- Sr2RbCsBr6 [R32]: DFT-r2SCAN calculated minimum direct energy gap 5.04 eV
- RbCdCl3 [P4/mmm]: DD-r2SCANH with spin-orbit coupling DD-r²SCANH Eg(min. direct) − Eg(fundamental) 0.55 eV
- Mn2SmBaO5 [P4/mmm]: DFT-r2SCAN (remark: 4f moments left out) maximum local moment m_max 3.60 Bohr magnetons, magnetic polarization J 0.00 T, absolute spin polarisation at the Fermi level 0.0 %, energy of the lowest non-ferromagnetic order relative to the ferromagnetic state -136 meV per magnetic atom
- MgLiB [P6_3/mmc]: DFT-r2SCAN volume 14.9 Å³/atom
- Be2MnF6 [I-42m]: DFT-PBE volume 22.6 Å³/atom
- Li4Ag2F11 [P-1]: DFT-r2SCAN (remark: the magnetic order is undecided) maximum local moment m_max 0.20 Bohr magnetons, magnetic polarization J 0.06 T, energy of the lowest non-ferromagnetic order relative to the ferromagnetic state 0.0 meV per magnetic atom
- SrCa2SnS4 [P2/m]: r2SCAN+rVV10 bulk modulus (K) 60 GPa, rigidity modulus 36 GPa, modulus of elasticity in tension 91 GPa
- RbLiCd3S4 [R3m]: DFT-PBEsol average linear CTE at room temperature from full quasi-harmonic PBEsol calculations 12.0 ×10⁻⁶ K⁻¹, proportion of the expansion from γ > 0 modes offset by γ < 0 modes at room temperature in PBEsol 9 %
- AlEuLiF6 [P-31c]: DFT-r2SCAN (remark: the magnetic order is undecided) maximum local moment m_max 6.78 Bohr magnetons, magnetic polarization J 0.71 T, energy of the lowest non-ferromagnetic order relative to the ferromagnetic state 0.0 meV per magnetic atom
- RbLaW2O8 [P4/nnc]: DFT-HSE06 formation energy -2.57 eV per atom
- BiSeI [Pnma]: HSE06+D3 formation energy -0.47 eV per atom [observed: formation enthalpy -27.2 kcal/mol (vapour pressure measurement)]
- K3NCl6 [C2/m]: DFT-r2SCAN volume 30.2 Å³/atom